Relaxed structures from a DFT study of an α-In2Se3-type monolayer of AlGaSSe2 (Se-Al-S-Ga-Se from the bottom)

They can include metastable forms, forms that only their symmetry keeps from distorting, and reference structures, such as a clean host or a free molecule. Many lattices were held, and may come from another functional.

A free-standing sheet (1 Al, 1 Ga, 1 S and 2 Se atoms), relaxed in r2SCAN+rVV10 with the lattice free:
5
Lattice="3.229 -1.8643 0 3.229 1.8643 0 0 0 21" pbc="T T F"
Se 0 0 7.471
Al 2.153 0 8.59
S 2.153 0 10.759
Ga 4.305 0 12.292
Se 0 0 13.529

A free-standing sheet (1 Al, 1 Ga, 1 S and 2 Se atoms), relaxed in r2SCAN+rVV10:
5
Lattice="3.229 -1.8643 0 3.229 1.8643 0 0 0 21" pbc="T T F"
Se 5.166 0 7.647
Al 0.861 0 8.835
S 3.014 0 10.459
Ga 5.166 0 12.172
Se 0.861 0 13.387

A free-standing sheet (1 Al, 1 Ga, 1 S and 2 Se atoms), relaxed in r2SCAN+rVV10:
5
Lattice="3.229 -1.8643 0 3.229 1.8643 0 0 0 21" pbc="T T F"
Se 0.091 0.022 7.476
Al 2.243 0.022 8.595
S 2.162 0.001 10.762
Ga 4.207 -0.024 12.301
Se 6.366 -0.021 13.538

A free-standing sheet (1 Al, 1 Ga, 1 S and 2 Se atoms), relaxed in r2SCAN+rVV10:
5
Lattice="3.229 -1.8643 0 3.229 1.8643 0 0 0 21" pbc="T T F"
Se 4.736 0.746 7.495
Al 3.66 -1.119 8.711
S 2.583 0.746 10.169
Ga 2.583 0.746 12.369
Se 4.736 0.746 13.517

A free-standing sheet (1 Al, 1 Ga, 1 S and 2 Se atoms), relaxed in r2SCAN+rVV10:
5
Lattice="3.229 -1.8643 0 3.229 1.8643 0 0 0 21" pbc="T T F"
Se 6.394 0 7.442
Al 2.089 0 8.561
S 2.148 0 10.73
Ga 4.376 0 12.265
Se 0.062 0 13.502

A free-standing sheet (1 Al, 1 Ga, 1 S and 2 Se atoms), relaxed in r2SCAN+rVV10:
5
Lattice="3.229 -1.8643 0 3.229 1.8643 0 0 0 21" pbc="T T F"
Se 2.583 0 7.47
Al 4.736 0 8.589
S 4.736 0 10.758
Ga 2.583 0 12.295
Se 0.431 0 13.53

A free-standing sheet (1 Al, 1 Ga, 1 S and 2 Se atoms), relaxed in r2SCAN+rVV10 with the lattice free:
5
Lattice="3.1399 -1.8128 0 3.1399 1.8128 0 0 0 21" pbc="T T F"
Se 5.024 0 7.6
Al 0.837 0 8.831
S 2.931 0 10.46
Ga 5.024 0 12.175
Se 0.837 0 13.433

A free-standing sheet (1 Al, 1 Ga, 1 S and 2 Se atoms), relaxed in r2SCAN+rVV10 with the lattice free:
5
Lattice="3.2795 -1.8413 0 3.2795 1.8413 0 0 0 21" pbc="T T F"
Se 6.291 0 7.438
Al 1.901 0 8.555
S 2.152 0 10.708
Ga 4.697 0 12.284
Se 0.263 0 13.514

A free-standing sheet (1 Al, 1 Ga, 1 S and 2 Se atoms), relaxed in r2SCAN+rVV10 with the lattice free:
5
Lattice="3.2295 -1.8645 0 3.2295 1.8645 0 0 0 21" pbc="T T F"
Se 2.584 0 7.47
Al 4.737 0 8.589
S 4.737 0 10.758
Ga 2.584 0 12.295
Se 0.431 0 13.53

A free-standing sheet (1 Al, 1 Ga, 1 S and 2 Se atoms), relaxed in r2SCAN+rVV10 with the lattice free:
5
Lattice="3.2068 -1.8514 0 3.2068 1.8514 0 0 0 21" pbc="T T F"
Se 4.703 0.741 7.503
Al 3.634 -1.111 8.729
S 2.565 0.741 10.189
Ga 2.565 0.741 12.389
Se 4.703 0.741 13.549

A free-standing sheet (1 Al, 1 Ga, 1 S and 2 Se atoms), relaxed in r2SCAN+rVV10 while held at one point of the path of reversal:
5
Lattice="3.229 -1.8643 0 3.229 1.8643 0 0 0 21" pbc="T T F"
Se 5.166 0 7.638
Al 0.861 0 8.823
S 3.014 0 10.497
Ga 5.166 0 12.162
Se 0.861 0 13.379

A free-standing sheet (1 Al, 1 Ga, 1 S and 2 Se atoms), relaxed in r2SCAN+rVV10 while held at one point of the path of reversal:
5
Lattice="3.229 -1.8643 0 3.229 1.8643 0 0 0 21" pbc="T T F"
Se 2.523 -1.194 7.397
Al 1.435 0.691 8.535
S 2.3 0.234 10.487
Ga 4.937 -0.784 12.447
Se 3.873 1.053 13.614

A free-standing sheet (1 Al, 1 Ga, 1 S and 2 Se atoms), relaxed in r2SCAN with the lattice free:
5
Lattice="3.2418 -1.8717 0 3.2418 1.8717 0 0 0 21" pbc="T T F"
Se 0 0 7.513
Al 2.161 0 8.626
S 2.161 0 10.796
Ga 4.322 0 12.333
Se 0 0 13.564

A free-standing sheet (1 Al, 1 Ga, 1 S and 2 Se atoms), relaxed in r2SCAN:
5
Lattice="3.2418 -1.8717 0 3.2418 1.8717 0 0 0 21" pbc="T T F"
Se 5.187 0 7.65
Al 0.864 0 8.831
S 3.026 0 10.457
Ga 5.187 0 12.177
Se 0.864 0 13.386

A free-standing sheet (1 Al, 1 Ga, 1 S and 2 Se atoms), relaxed in r2SCAN:
5
Lattice="3.2418 -1.8717 0 3.2418 1.8717 0 0 0 21" pbc="T T F"
Se 4.755 0.749 7.498
Al 3.674 -1.123 8.708
S 2.593 0.749 10.168
Ga 2.593 0.749 12.372
Se 4.754 0.749 13.514

A free-standing sheet (1 Al, 1 Ga, 1 S and 2 Se atoms), relaxed in r2SCAN:
5
Lattice="3.2418 -1.8717 0 3.2418 1.8717 0 0 0 21" pbc="T T F"
Se 6.387 0 7.445
Al 2.065 0 8.558
S 2.15 0 10.726
Ga 4.431 0 12.269
Se 0.095 0 13.501

A free-standing sheet (1 Al, 1 Ga, 1 S and 2 Se atoms), relaxed in r2SCAN:
5
Lattice="3.2418 -1.8717 0 3.2418 1.8717 0 0 0 21" pbc="T T F"
Se 2.593 0 7.473
Al 4.755 0 8.585
S 4.755 0 10.756
Ga 2.593 0 12.297
Se 0.432 0 13.526

A free-standing sheet (1 Al, 1 Ga, 1 S and 2 Se atoms), relaxed in r2SCAN with the lattice free:
5
Lattice="3.1505 -1.8189 0 3.1505 1.8189 0 0 0 21" pbc="T T F"
Se 5.041 0 7.601
Al 0.84 0 8.827
S 2.94 0 10.459
Ga 5.041 0 12.18
Se 0.84 0 13.433

A free-standing sheet (1 Al, 1 Ga, 1 S and 2 Se atoms), relaxed in r2SCAN with the lattice free:
5
Lattice="3.2972 -1.8466 0 3.2972 1.8466 0 0 0 21" pbc="T T F"
Se 6.331 0 7.441
Al 1.918 0 8.55
S 2.147 0 10.706
Ga 4.726 0 12.29
Se 0.265 0 13.513

A free-standing sheet (1 Al, 1 Ga, 1 S and 2 Se atoms), relaxed in r2SCAN with the lattice free:
5
Lattice="3.2421 -1.8718 0 3.2421 1.8718 0 0 0 21" pbc="T T F"
Se 2.594 0 7.474
Al 4.755 0 8.585
S 4.755 0 10.756
Ga 2.594 0 12.297
Se 0.432 0 13.526

A free-standing sheet (1 Al, 1 Ga, 1 S and 2 Se atoms), relaxed in r2SCAN with the lattice free:
5
Lattice="3.2188 -1.8584 0 3.2188 1.8584 0 0 0 21" pbc="T T F"
Se 4.721 0.743 7.507
Al 3.648 -1.115 8.727
S 2.575 0.743 10.19
Ga 2.575 0.743 12.392
Se 4.721 0.743 13.547

A free-standing sheet (1 Al, 1 Ga, 1 S and 2 Se atoms), relaxed in r2SCAN while held at one point of the path of reversal:
5
Lattice="3.2418 -1.8717 0 3.2418 1.8717 0 0 0 21" pbc="T T F"
Se 5.187 0 7.64
Al 0.864 0 8.818
S 3.026 0 10.497
Ga 5.187 0 12.167
Se 0.864 0 13.378

A free-standing sheet (1 Al, 1 Ga, 1 S and 2 Se atoms), relaxed in r2SCAN while held at one point of the path of reversal:
5
Lattice="3.2418 -1.8717 0 3.2418 1.8717 0 0 0 21" pbc="T T F"
Se 2.559 -1.166 7.395
Al 1.466 0.727 8.525
S 2.278 0.239 10.489
Ga 4.945 -0.821 12.466
Se 3.88 1.022 13.626

A free-standing sheet (1 Al, 1 Ga, 1 S and 2 Se atoms), relaxed in PBEsol with the lattice free:
5
Lattice="3.2214 -1.8599 0 3.2214 1.8599 0 0 0 21" pbc="T T F"
Se 0 0 7.49
Al 2.148 0 8.635
S 2.148 0 10.814
Ga 4.295 0 12.322
Se 0 0 13.571

A free-standing sheet (1 Al, 1 Ga, 1 S and 2 Se atoms), relaxed in PBEsol:
5
Lattice="3.2214 -1.8599 0 3.2214 1.8599 0 0 0 21" pbc="T T F"
Se 5.154 0 7.648
Al 0.859 0 8.855
S 3.007 0 10.455
Ga 5.154 0 12.158
Se 0.859 0 13.384

A free-standing sheet (1 Al, 1 Ga, 1 S and 2 Se atoms), relaxed in PBEsol:
5
Lattice="3.2214 -1.8599 0 3.2214 1.8599 0 0 0 21" pbc="T T F"
Se 3.23 1.851 7.465
Al 2.156 -0.009 8.61
S 2.148 0 10.79
Ga 4.287 0.009 12.298
Se 3.213 -1.851 13.547

A free-standing sheet (1 Al, 1 Ga, 1 S and 2 Se atoms), relaxed in PBEsol:
5
Lattice="3.2214 -1.8599 0 3.2214 1.8599 0 0 0 21" pbc="T T F"
Se 4.725 0.744 7.488
Al 3.651 -1.116 8.723
S 2.577 0.744 10.154
Ga 2.577 0.744 12.361
Se 4.724 0.744 13.524

A free-standing sheet (1 Al, 1 Ga, 1 S and 2 Se atoms), relaxed in PBEsol:
5
Lattice="3.2214 -1.8599 0 3.2214 1.8599 0 0 0 21" pbc="T T F"
Se 5.311 0 7.589
Al 1.019 0 8.772
S 2.531 0 10.505
Ga 5.275 0 12.195
Se 0.898 0 13.438

A free-standing sheet (1 Al, 1 Ga, 1 S and 2 Se atoms), relaxed in PBEsol:
5
Lattice="3.2214 -1.8599 0 3.2214 1.8599 0 0 0 21" pbc="T T F"
Se 2.577 0 7.459
Al 4.725 0 8.603
S 4.725 0 10.782
Ga 2.577 0 12.295
Se 0.43 0 13.541

A free-standing sheet (1 Al, 1 Ga, 1 S and 2 Se atoms), relaxed in PBEsol with the lattice free:
5
Lattice="3.1305 -1.8074 0 3.1305 1.8074 0 0 0 21" pbc="T T F"
Se 5.009 0 7.596
Al 0.835 0 8.848
S 2.922 0 10.458
Ga 5.009 0 12.163
Se 0.835 0 13.435

A free-standing sheet (1 Al, 1 Ga, 1 S and 2 Se atoms), relaxed in PBEsol with the lattice free:
5
Lattice="3.2108 -1.7976 0 3.2108 1.7976 0 0 0 21" pbc="T T F"
Se 5.185 0 7.579
Al 0.89 0 8.808
S 2.561 0 10.464
Ga 5.363 0 12.194
Se 0.985 0 13.455

A free-standing sheet (1 Al, 1 Ga, 1 S and 2 Se atoms), relaxed in PBEsol with the lattice free:
5
Lattice="3.2225 -1.8605 0 3.2225 1.8605 0 0 0 21" pbc="T T F"
Se 2.578 0 7.46
Al 4.726 0 8.603
S 4.726 0 10.782
Ga 2.578 0 12.295
Se 0.43 0 13.54

A free-standing sheet (1 Al, 1 Ga, 1 S and 2 Se atoms), relaxed in PBEsol with the lattice free:
5
Lattice="3.2004 -1.8478 0 3.2004 1.8478 0 0 0 21" pbc="T T F"
Se 4.694 0.739 7.491
Al 3.627 -1.109 8.735
S 2.56 0.739 10.17
Ga 2.56 0.739 12.375
Se 4.694 0.739 13.55

A free-standing sheet (1 Al, 1 Ga, 1 S and 2 Se atoms), relaxed in PBEsol while held at one point of the path of reversal:
5
Lattice="3.2214 -1.8599 0 3.2214 1.8599 0 0 0 21" pbc="T T F"
Se 5.154 0 7.637
Al 0.859 0 8.843
S 3.007 0 10.498
Ga 5.154 0 12.148
Se 0.859 0 13.374

A free-standing sheet (1 Al, 1 Ga, 1 S and 2 Se atoms), relaxed in PBEsol while held at one point of the path of reversal:
5
Lattice="3.2214 -1.8599 0 3.2214 1.8599 0 0 0 21" pbc="T T F"
Se 5.376 0.116 7.554
Al 1.08 0.046 8.767
S 2.67 0.396 10.454
Ga 5.102 -0.277 12.258
Se 0.806 -0.281 13.457

A free-standing sheet (1 Al, 1 Ga, 1 S and 2 Se atoms), relaxed in LDA with the lattice free:
5
Lattice="3.1942 -1.8442 0 3.1942 1.8442 0 0 0 21" pbc="T T F"
Se 0 0 7.508
Al 2.129 0 8.646
S 2.129 0 10.816
Ga 4.259 0 12.31
Se 0 0 13.553

A free-standing sheet (1 Al, 1 Ga, 1 S and 2 Se atoms), relaxed in LDA:
5
Lattice="3.1942 -1.8442 0 3.1942 1.8442 0 0 0 21" pbc="T T F"
Se 5.111 0 7.664
Al 0.852 0 8.867
S 2.981 0 10.458
Ga 5.111 0 12.146
Se 0.852 0 13.365

A free-standing sheet (1 Al, 1 Ga, 1 S and 2 Se atoms), relaxed in LDA:
5
Lattice="3.1942 -1.8442 0 3.1942 1.8442 0 0 0 21" pbc="T T F"
Se 3.199 1.837 7.484
Al 2.134 -0.007 8.622
S 2.129 0 10.792
Ga 4.254 0.007 12.286
Se 3.19 -1.838 13.529

A free-standing sheet (1 Al, 1 Ga, 1 S and 2 Se atoms), relaxed in LDA:
5
Lattice="3.1942 -1.8442 0 3.1942 1.8442 0 0 0 21" pbc="T T F"
Se 4.685 0.738 7.508
Al 3.62 -1.107 8.738
S 2.556 0.737 10.159
Ga 2.555 0.738 12.352
Se 4.684 0.738 13.505

A free-standing sheet (1 Al, 1 Ga, 1 S and 2 Se atoms), relaxed in LDA:
5
Lattice="3.1942 -1.8442 0 3.1942 1.8442 0 0 0 21" pbc="T T F"
Se 5.24 0 7.614
Al 0.985 0 8.794
S 2.524 0 10.499
Ga 5.248 0 12.179
Se 0.909 0 13.414

A free-standing sheet (1 Al, 1 Ga, 1 S and 2 Se atoms), relaxed in LDA:
5
Lattice="3.1942 -1.8442 0 3.1942 1.8442 0 0 0 21" pbc="T T F"
Se 2.555 0 7.478
Al 4.685 0 8.615
S 4.685 0 10.784
Ga 2.555 0 12.283
Se 0.426 0 13.522

A free-standing sheet (1 Al, 1 Ga, 1 S and 2 Se atoms), relaxed in LDA with the lattice free:
5
Lattice="3.1069 -1.7938 0 3.1069 1.7938 0 0 0 21" pbc="T T F"
Se 4.971 0 7.614
Al 0.829 0 8.86
S 2.9 0 10.46
Ga 4.971 0 12.151
Se 0.829 0 13.414

A free-standing sheet (1 Al, 1 Ga, 1 S and 2 Se atoms), relaxed in LDA with the lattice free:
5
Lattice="3.1865 -1.7825 0 3.1865 1.7825 0 0 0 21" pbc="T T F"
Se 5.135 0 7.6
Al 0.871 0 8.824
S 2.549 0 10.463
Ga 5.33 0 12.18
Se 0.986 0 13.432

A free-standing sheet (1 Al, 1 Ga, 1 S and 2 Se atoms), relaxed in LDA with the lattice free:
5
Lattice="3.1954 -1.8449 0 3.1954 1.8449 0 0 0 21" pbc="T T F"
Se 2.556 0 7.478
Al 4.687 0 8.615
S 4.687 0 10.784
Ga 2.556 0 12.283
Se 0.426 0 13.521

A free-standing sheet (1 Al, 1 Ga, 1 S and 2 Se atoms), relaxed in LDA with the lattice free:
5
Lattice="3.1747 -1.8329 0 3.1747 1.8329 0 0 0 21" pbc="T T F"
Se 4.656 0.733 7.508
Al 3.598 -1.1 8.747
S 2.54 0.733 10.172
Ga 2.54 0.733 12.364
Se 4.656 0.733 13.528

A free-standing sheet (1 Al, 1 Ga, 1 S and 2 Se atoms), relaxed in LDA while held at one point of the path of reversal:
5
Lattice="3.1942 -1.8442 0 3.1942 1.8442 0 0 0 21" pbc="T T F"
Se 5.111 0 7.654
Al 0.852 0 8.855
S 2.981 0 10.498
Ga 5.111 0 12.136
Se 0.852 0 13.356

A free-standing sheet (1 Al, 1 Ga, 1 S and 2 Se atoms), relaxed in LDA while held at one point of the path of reversal:
5
Lattice="3.1942 -1.8442 0 3.1942 1.8442 0 0 0 21" pbc="T T F"
Se 5.305 0.081 7.584
Al 1.049 0.01 8.795
S 2.672 0.393 10.456
Ga 5.07 -0.241 12.235
Se 0.811 -0.242 13.427

A free-standing sheet (2 Al, 2 Ga, 2 S and 4 Se atoms), loosely relaxed in r2SCAN+rVV10:
10
Lattice="6.4581 -3.7286 0 3.229 1.8643 0 0 0 21" pbc="T T F"
Se 4.835 -2.741 7.485
Se 1.606 -0.876 7.485
Al 6.987 -2.74 8.698
Al 3.759 -0.876 8.699
S 5.91 -0.882 10.16
S 2.681 0.983 10.16
Ga 5.91 -0.885 12.361
Ga 2.681 0.979 12.361
Se 6.986 -2.749 13.509
Se 3.757 -0.885 13.509

A free-standing sheet (3 Al, 3 Ga, 3 S and 6 Se atoms), loosely relaxed in r2SCAN+rVV10:
15
Lattice="9.6871 -5.5929 0 3.229 1.8643 0 0 0 21" pbc="T T F"
Se 10.991 -2.888 7.507
Se 7.76 -1.024 7.505
Se 4.532 0.842 7.507
Al 9.915 -4.752 8.725
Al 6.683 -2.889 8.72
Al 3.456 -1.023 8.722
S 8.84 -2.89 10.18
S 5.609 -1.027 10.179
S 2.381 0.838 10.18
Ga 8.844 -2.89 12.38
Ga 5.614 -1.026 12.38
Ga 2.384 0.838 12.381
Se 10.997 -2.89 13.528
Se 7.766 -1.026 13.527
Se 4.537 0.838 13.528
